PBEsol run on alpha-Sn (Fd3̄m, cubic) finished: electronic DOS in a window of about ±0.4 eV centered on the Fermi energy = 0.090 states/eV per atom
LDA run on AgCu₆ (Immm, orthorhombic), (100) face, 5.3 Å film finished: work function Φ = 4.4 eV